rev-vdW-DF2//r²SCAN+rVV10 predicts that the reaction Hf(MeCp)2Me(OMe) → C14H19HfO* + H* (by C-H scission; Hf(MeCp)2Me(OMe) = methoxo(methyl)bis(methylcyclopentadienyl)hafnium) at a full inhibitor layer of 3-hexyne (bound by hexyne → C6H9* + ½ H2; 3.4 per nm²) on bare W(110) (1.48 nm² cell) (remark: not checked against measurements) has a transition-state energy relative to the separated reactants of 1.43 eV, an activation barrier from the adsorbed state of 2.06 eV and an increase in TS energy caused by the inhibitor, relative to the uninhibited surface, each at its best site of 3.82 eV.

r²SCAN+rVV10 predicts that one Xe atom in BPSG (Si28B6P4O75 model, Si:B:P = 14:3:2) (transition state, bottleneck of one cell, ring atoms: 5 Si, 2 P and 7 O, center to nearest atom of unperturbed glass: 0.87 Å, shortest contact: 2.87 Å for Xe–O) (remark: the glass is a bond-switching model; bonds of the glass change; counted from a lower form of the glass) has a highest harmonic eigenfrequency of the guest with the glass immobilised of 150 cm⁻¹ and a 2nd highest harmonic frequency of the guest (host atoms fixed) of 130 cm⁻¹.

HSE06 predicts that Tc_Si in low quartz (SiO2) (minimum-energy configuration at every charge state) (remark: the spin is unsure; not checked against measurements) has a V_rel (q = 0) of 12.6 Å^3.

harmonic transition-state theory on optB88-vdW//rev-vdW-DF2 predicts that scission of surface-bound CC(O)CC(C)O into surface-bound CC(C)O and CCO on Mo(321) (remark: the same calculation in rev-vdW-DF2 missed its lab check on barriers) has a base-10 logarithm of the forward reaction rate constant in s⁻¹ at 200 °C of 0.7, a base-10 logarithm of the forward reaction rate constant in s⁻¹ at 300 °C of 2.9, a base-10 logarithm of the forward reaction rate constant in s⁻¹ at 400 °C of 4.5 and a log10 of the reverse rate constant in s⁻¹ at 300 °C, per site at unit coverages of 0.7.

r²SCAN-D4//PBE0-D3(BJ) predicts that the gas-phase reaction SbH2(OH) → SbH + H2O (remark: not checked against measurements; the products need a change of spin) has an enthalpy of activation, ΔH‡, at T = 298 K for one step of 190.5 kJ/mol.

ωB97M-V/C-PCM//B3LYP-D4 predicts that the aqueous reaction SiF3(CH3) + H2O2 → SiF3(OCH3) + H2O (undissociated molecules at 1 mol/L in pure water, no explicit solvent) (remark: checked against only a few measurements) has a reaction free energy at 25 °C of -309.6 kJ/mol.

r2SCAN gives GaAs (F-43m) with 6.25% of the As atoms replaced by S (1.4×10²¹ cm⁻³) (periodic charge-neutral doping, pristine r2SCAN lattice constants) (remark: not checked against measurements; rough, as the carriers share unlike valleys) a calculated bandgap shift caused solely by the dopants' lattice strain of -0.045 eV.

r²SCAN+rVV10 predicts that SiH4 adsorbed on the clean Cu(111) surface (undissociated, 1.14 molecules/nm²) (remark: this method missed its lab check) has an Ead (negative values indicate attraction to the surface) of -0.60 eV.